DFT results

| Crystal | Symmetry | Theory | Remark | Result |
|---|---|---|---|---|
| SrBO<sub>3</sub> | P1 | PBEsol | doubtful | direction-averaged hole mass m<sub>h</sub> (harmonic mean) 3.082 mₑ |
| Cs<sub>2</sub>AuBr | R3m | PBEsol | doubtful | direction-averaged hole mass m<sub>h</sub> (harmonic mean) 5.918 mₑ |
| ZnInAlSeTe<sub>3</sub> | P1 | r2SCAN | - | direction-averaged hole mass m<sub>h</sub> (harmonic mean) 0.329 mₑ |
| GaBP<sub>2</sub> | P3m1 | MS-PBEl | - | direction-averaged hole mass m<sub>h</sub> (harmonic mean) 0.324 mₑ |
| CaOBr | C2/m | r2SCAN | doubtful: two programs disagree under PBEsol | direction-averaged hole mass m<sub>h</sub> (harmonic mean) 1.524 mₑ |
| K2SrMgP2 | P-4m2 | TASK | doubtful | direction-averaged hole mass m<sub>h</sub> (harmonic mean) 6.526 mₑ |
| Na<sub>2</sub>In<sub>4</sub>ICl<sub>5</sub> | C2/m | PBEsol | doubtful | direction-averaged hole mass m<sub>h</sub> (harmonic mean) 0.739 mₑ |
| AgZn<sub>2</sub>InSe<sub>4</sub> | I-42m | AM05 | - | direction-averaged hole mass m<sub>h</sub> (harmonic mean) 0.146 mₑ |
| MgGa<sub>2</sub>GeN<sub>4</sub> | I-42m | TM | - | direction-averaged hole mass m<sub>h</sub> (harmonic mean) 0.500 mₑ |
| KAuCdS<sub>2</sub> | P2/c | r2SCAN | - | direction-averaged hole mass m<sub>h</sub> (harmonic mean) 0.953 mₑ |
| Ba<sub>4</sub>SnSiSe<sub>8</sub> | Pm | PBEsol | doubtful | direction-averaged hole mass m<sub>h</sub> (harmonic mean) 0.355 mₑ |
| InGeSbI<sub>6</sub> | P312 | r2SCAN | - | direction-averaged hole mass m<sub>h</sub> (harmonic mean) 0.292 mₑ |
| Li<sub>2</sub>Mg<sub>2</sub>SbP | P4mm | SCAN | doubtful | direction-averaged hole mass m<sub>h</sub> (harmonic mean) 0.363 mₑ |
| Cd<sub>3</sub>HgZn<sub>2</sub>Te<sub>5</sub>Se | Cm | HSEsol | - | direction-averaged hole mass m<sub>h</sub> (harmonic mean) 0.215 mₑ; energy of mixing ΔE<sub>mix</sub> (reference states: Cd<sub>3</sub>HgZn<sub>2</sub>Te<sub>6</sub> and Cd<sub>3</sub>HgZn<sub>2</sub>Se<sub>6</sub>, both in space group Cm) 8.342 meV atom⁻¹ |
| SnPbTi<sub>2</sub>O<sub>6</sub> | I4mm | PBEsol | - | direction-averaged hole mass m<sub>h</sub> (harmonic mean) 0.551 mₑ; polycrystalline shear modulus in the Voigt-Reuss-Hill approximation 40.16 GPa; isotropic Young's modulus in the Voigt–Reuss–Hill (VRH) scheme 101.8 GPa; highest Γ-point phonon frequency of the simulation cell 823.0 cm⁻¹; energy of mixing ΔE<sub>mix</sub> (reference states: PbTiO<sub>3</sub> and SnTiO<sub>3</sub>, both in space group P4mm) -1.183 meV atom⁻¹ |
| Ba2SrIn3Sn3H3 | R3 | LDA | - | direction-averaged hole mass m<sub>h</sub> (harmonic mean) 0.102 mₑ; energy of mixing ΔE<sub>mix</sub> (reference states: BaInSnH and SrInSnH, both in space group P3m1) -0.048 meV atom⁻¹ |